Calculated properties

| compound | space group | case | functional | remark | result |
|---|---|---|---|---|---|
| the gas-phase dissociative electron attachment e⁻ + RuO2F → RuOF + O⁻ | - | - | PBE0-D3(BJ)//ωB97X-D3(BJ) | not checked against measurements; a ground state's spin is unsure | thermodynamic threshold (T = 0 K) 3.24 eV |
| the aqueous cleavage of the Si-Si bond of Si(SiH3)(PH2)(OH)-SiH3 (a cluster model of silicon with phosphorus) by water | - | 3 further explicit waters, in pure water, associative path | LC-ωPBE-D3(BJ)/SMD//B3LYP-D4 | this method missed its lab check | overall free-energy barrier ΔG‡ (25 °C, largest climb from the reactants or any earlier minimum) 121.5 kJ mol⁻¹; log10 of the per-bond transition state theory rate in s⁻¹ at 25 °C in pure H2O -8.5 |
| Ru cluster with 5 atoms on Ir(111) | - | most stable flat-lying geometry | r²SCAN+rVV10 | - | minimum intra-cluster Ru-Ru bond length 2.54 Å; distance to the nearest surface Ir atom 2.53 Å; Σq_Bader over the cluster atoms 0.80 e; total Hirshfeld spin moment of the cluster 0.0 Bohr magnetons; adhesion energy relative to the free cluster frozen in its supported geometry (positive = bound) 15.35 eV |
| NiAl | Pm-3m | cleavage on the (211) plane, cut between atomic planes 1.17 Å apart, with Ni and Al outermost on both sides | r²SCAN | - | unrelaxed separation energy at an opening displacement of 1.4 Å 3.153 J/m^2; unrelaxed separation energy at an opening displacement of 1.9 Å 3.819 J/m^2; unrelaxed separation energy at an opening displacement of 2.6 Å 4.300 J/m^2; unrelaxed separation energy at an opening displacement of 3.6 Å 4.554 J/m^2; decohesion energy for complete rigid separation 4.643 J/m^2 |
| Al-doped m-HfO2 (P21/c), 6.25 cat% Al, with 1.56% compensating O vacancies | - | on a (111) polar-phase template at -1% epitaxial strain, in its own energetically favored orientation, one Hf30Al2O63 quasirandom configuration | HSE06 on r²SCAN+rVV10 geometries | not checked against measurements; the monoclinic phase is strongly distorted | ΔE relative to the polar Pca2_1 film -29.0 meV per formula unit |
| amorphous indium gallium zinc oxide with an atomic ratio of In:Ga:Zn = 5:1:6 | - | O atom (bonded to 2 In and 1 Ga at 1.84 to 2.36 Å), melt-quench model no. 3, without defects | LAK on r²SCAN geometries | such values missed their lab check; a learned potential made the glass | ¹⁷O quadrupole coupling constant (C_Q) 4.45 MHz |
| amorphous gallium-zinc oxide (1:1 Ga:Zn) | - | Ga atom (bonded to 4 O; 3.93 Å from the defect) at an O vacancy (charge +2; the missing O was bonded to 1 Ga and 3 Zn; nearest metals Ga at 2.1 Å, Zn at 2.2 Å, Zn at 2.2 Å, Zn at 2.2 Å and Ga at 3.0 Å) | r²SCAN | such values missed their lab check; a learned potential made the glass; includes a lasting rearrangement of the glass | ⁷¹Ga QCC (C_Q) -13.7 MHz; quadrupolar asymmetry parameter η_Q 0.65 |
| the Y vacancy on Al/Y-terminated C15 Al2Y(111) | - | ideal cut, lowest-energy termination | GGA-PBEsol | the same calculation in r2SCAN missed its lab check on pure metals' adatoms; this ideal face wouldn't be stable in equilibrium | migration barrier 0.84 eV; Q (E_f + E_m) for the stoichiometric crystal at 300 °C 1.18 eV |
| the reaction C2H5* → CH3* + CH2* on Si-terminated tetragonal MoSi2(112) | - | - | r²SCAN+rVV10//rev-vdW-DF2 | not checked against measurements | energy change of the surface reaction, each species adsorbed on its own -0.11 eV |
| Si(001)-(2×1) surface covered with adsorbed chlorine | - | band of the Si-Cl stretch of Cl bonded to Si (one mode per cell) at the reacting site before the step H(g) + Cl* → HCl(g) (at a surface Si atom), slab model with a cell area of 2.4 nm² | GGA-PBEsol | - | mean bond length ⟨r⟩ of the stretching bonds 2.062 Å |
| dissociation of adsorbed MoOCl4 into adsorbed MoOCl3 and Cl on NH-precovered Mo(110) (10.7 NH per nm²) | - | periodic surface cell of 1.12 square nanometres | harmonic transition-state theory on optB88-vdW//rev-vdW-DF2 | the same calculation in rev-vdW-DF2 missed its lab check on clean surfaces' barriers; the layer rearranges into a higher form than its reference, and a lower one may exist; may be too fast, as any rise to the separated fragments isn't counted | log10 of the rate constant of the forward reaction in s⁻¹ at 200 °C 9.6; log10 of the rate constant of the forward reaction in s⁻¹ at 300 °C 10.1; log10 of the rate constant of the forward reaction in s⁻¹ at 400 °C 10.5; log10(s_r) at 300 °C, with s_r the reactive sticking coefficient without blocking by the layer 0.0 |
| amorphous In-Ga-Zn oxide (In:Ga:Zn = 2:1:2) | - | O atom (neighbours In at 2.13 Å (which has 5 O), In at 2.20 Å (6 O), In at 2.22 Å (5 O), In at 2.52 Å (6 O); 2.34 Å from the defect) at an O vacancy (charge +2; the missing O was bonded to 3 In and 1 Zn; nearest metals In at 2.1 Å, Zn at 2.1 Å, In at 2.3 Å, In at 2.7 Å and In at 3.3 Å) | LAK ΔSCF on r²SCAN geometries | not checked against measurements; a learned potential made the glass; without the cell's charged background, about 0.2 eV higher per unit of positive charge | oxygen 1s core-level binding energy minus its mean value in the film without defects -0.48 eV |
| tetragonal SnO2 (P42/mnm) with 4.17% of the Sn atoms replaced by Mo (1.1×10²¹ cm⁻³) | - | neutral dopants in a periodic supercell, undoped r2SCAN lattice parameters, without SOC | LAK on r²SCAN geometries | not checked against measurements | calculated mean energy of the second-lowest majority-spin impurity band in the gap (above the valence band edge) 2.16 eV; calculated bottom of the second-lowest majority-spin impurity band in the gap (above the valence band edge) 2.14 eV; calculated top of the second-lowest majority-spin impurity band in the gap (above the valence band edge) 2.19 eV; filling of the second-lowest majority-spin impurity band in the gap 100 %; share on Mo of the second-lowest majority-spin impurity band in the gap 72 %; weight of the second-lowest majority-spin in-gap impurity band on the atoms neighboring Mo 19 % |
| gas-phase dissociation InMe2(SMe)⁻ → InMe(SMe) + CH3⁻ | - | - | ωB97M-V//ωB97X-D3(BJ) | not checked against measurements | D(0 K) 3.20 eV |
| the gas-phase dissociative ionization e⁻ + TaCl3(OEt) → TaCl2(OEt) + Cl⁺ + 2 e⁻ | - | - | r²SCAN-D4//ωB97X-D3(BJ) | not checked against measurements | thermodynamic threshold (T = 0 K) 17.45 eV |
| adsorption of SiH4 on Ta-terminated θ-TaN(0001) (bare) | - | molecular adsorbate, areal density 1.12 nm⁻² | RPA@PBEsol//r²SCAN+rVV10 | not checked against measurements; the surface is metastable, as it has a lower form; at best metastable, as a reacted form is lower in r2SCAN+rVV10 | adsorbate binding energy E_b (more negative = stronger binding) -2.79 eV |
| polar orthorhombic Hf0.5Zr0.5O2 (space group 29) with cation-site Dy at 6.25% and compensating O vacancies on 1.56% of the O sublattice | - | cell and ions relaxed to zero stress, single Hf15Zr15Dy2O63 SQS cell, single-domain state, 1 along the long axis, 3 along P measured from the fluorite phase | r²SCAN | not checked against measurements | 33 component of the piezoelectric strain tensor d -1.7 pm/V; 31 component of the piezoelectric strain tensor d -2.9 pm/V; 32 component of the piezoelectric strain tensor d -2.5 pm/V; 15 component of the piezoelectric strain tensor d -3.2 pm/V; 24 component of the piezoelectric strain tensor d 7.6 pm/V; d33,f of a substrate-clamped film along the c axis -3.40 pm/V |
| gas-phase ion-pair formation e⁻ + Co(CO)2(NO)(CNMe) → Co(CO)2(NO)⁺ + CNMe⁻ (as loosely held pieces) + e⁻ | - | CNMe: methyl isocyanide | PBE0-D3(BJ)//ωB97X-D3(BJ) | not checked against measurements | thermodynamic threshold (T = 0 K) 9.49 eV |
| bond scission in a free Zr(NCO)4 molecule to form Zr(NCO)3 and NCO | - | - | PBE0-D3(BJ)//ωB97X-D3(BJ) | not checked against measurements | bond dissociation energy (BDE) at 0 K 5.11 eV |
| β-Si3N4 | - | N-on-Si antisite (N_{Si}), charge +2, Cs symmetry, atom: the defect's N, with 3 N as neighbours | r²SCAN | - | on-site IFC along the stiffest principal axis (rest of the lattice fixed) 53.1 eV/Å²; on-site force constant along the intermediate principal axis (all other atoms fixed) 47.5 eV/Å²; on-site force constant along the softest direction (all other atoms fixed) 13.8 eV/Å² |
| monoclinic ZrO2(-111), hydroxylated (4.5 bridging OH per nm²) | - | reaction O-[C6H11]* + Ru(EtCp)2 → O-Ru(EtCp)* + [C6H11]EtCp (Ru(EtCp)2 = bis(ethylcyclopentadienyl)ruthenium) at a full inhibitor layer of 3-hexyne (bound by hexyne + H* → C6H11*; 3.0 per nm²), less one molecule per cell,, 1.33 nm² periodic slab model | r²SCAN+rVV10 | not checked against measurements; other bonds change too; the reference layer relaxed to a lower form; the separated products may be too high | overall energy change of reaction from isolated reactants to isolated products 1.30 eV |
| amorphous Al2O3 with 7.2 OH per 100 Å² of surface | - | bis(dimethylamino)dimethylsilane adsorbed, 1.11 nm² periodic slab model | transition-state theory on HSE06-D3(BJ)//r²SCAN+rVV10 | not checked against measurements; one patch of a glass that a learned potential made; the slab has a lower form | activation energy for molecular desorption from the Arrhenius equation at 250 °C 1.26 eV; log10(k_des/s⁻¹) for molecular desorption at 150 °C 6.1; log10(k_des/s⁻¹) for molecular desorption at 250 °C 9.0; log10(k_des/s⁻¹) for molecular desorption at 350 °C 10.9; log10(k_des/s⁻¹) for molecular desorption at 450 °C 12.3 |
| Rh3Ir surface alloy on Rh(111), confined to the top layer | - | - | GGA-PBEsol | the added element's arrangement is assumed | Ir d-band center relative to E_F, topmost layer -2.11 eV; Rh d-band center relative to E_F, topmost layer -1.92 eV |
| surface reaction HCHO_ads → CH2_ads + O_ads on NiSi(010) terminated by both Ni and Si atoms (axis convention b < a < c) | - | - | rev-vdW-DF2 | - | length of the breaking C-O bond in the transition state 2.15 Å; imaginary frequency of the transition state (magnitude, rigid slab) 248 1/cm; net Bader charge of the adsorbate at the transition state -1.57 e; E_ZPE(TS) − E_ZPE(IS) -0.09 eV |